Ba2CaP2 in P21/c by r2SCAN+rVV10 -> theoretical min. direct gap 1.76 eV
Fe2Ni5Ga in P4/mmm by r2SCAN -> ρ$_{calc}$ 8.83 g/cm³, decomposition energy ΔE$_{d}$ (compound minus competing phases) 23 meV/atom, atomization energy per atom 4.60 eV per atom, density of states at the Fermi level 0.59 per eV per atom
hexagonal Ti$_{3}$RhC$_{2}$ in #194 by r2SCAN -> volume per atom 11.9 Å³ per atom
Hf6Al7 in R-3m, (01-12) surface by r2SCAN -> vacuum work function 3.94 eV
rhombohedral PrSc$_{24}$In$_{7}$S$_{48}$ in #146 by r2SCANh (remark: 4f levels left out) -> theoretical band gap 2.37 eV
rhombohedral GeSb$_{2}$Te$_{4}$ in #160 by r2SCAN+D4 -> area-normalized exfoliation energy 17.0 meV/Å², exfoliation energy excluding the vdW contribution 5.96 meV/Å²
tetragonal AgZn$_{2}$AlO$_{4}$ in #121 by r2SCAN -> ρ$_{calc}$ 5.65 g/cm³, decomposition energy ΔE$_{d}$ (compound minus competing phases) 91 meV/atom, atomization energy per atom 4.41 eV per atom
monoclinic Li$_{4}$AlZrSi$_{2}$O$_{8}$(PO$_{4}$) in #9 by r2SCAN -> ρ$_{calc}$ 3.03 g/cm³, decomposition energy ΔE$_{d}$ (compound minus competing phases) 124 meV/atom, atomization energy per atom 5.82 eV per atom
AgTa2Te4 in C2/m by r2SCAN -> volume per atom 25.7 Å³ per atom
trigonal Sc$_{18}$Mo$_{2}$PoO$_{36}$ in #147 by r2SCANh -> total magnetic moment per atom 0.00 Bohr magnetons per atom
rock-salt TiC(100), sites: 1 by RPA, on RPBE's structures -> RPA adsorption energy of H -0.36 eV
hexagonal Zr$_{5}$Sb$_{3}$ in #193 by r2SCAN -> ρ$_{calc}$ 7.54 g/cm³, decomposition energy ΔE$_{d}$ (compound minus competing phases) 21 meV/atom, atomization energy per atom 5.27 eV per atom, density of states at the Fermi level 0.69 per eV per atom
cubic Ca$_{2}$Sn in #225 by r2SCAN -> ρ$_{calc}$ 3.08 g/cm³, decomposition energy ΔE$_{d}$ (compound minus competing phases) 12 meV/atom, atomization energy per atom 3.23 eV per atom [lab value: Ca2Sn (Pnma): density = 3.47 g/cm³ (single crystal, 273 K)]
cubic Ag$_{3}$SbO$_{4}$ in #218 by HSE06 -> theoretical band gap 0.47 eV
rhombohedral Ca$_{2}$Pd$_{5}$Au$_{12}$ in #166 by r2SCAN -> theoretical band gap 0.00 eV
ScVB4 in P6/mmm, (11-24) surface by r2SCAN -> vacuum work function 4.05 eV